HSE06 hybrid DFT run on ordered Mo0.5W0.5O3 (No. 85) (remark: doubtful: the cell and its end members may not have kept one structure) finished: enthalpy of mixing ΔH_mix from the P4/ncc end members WO3 and MoO3 = 6.270 meV atom⁻¹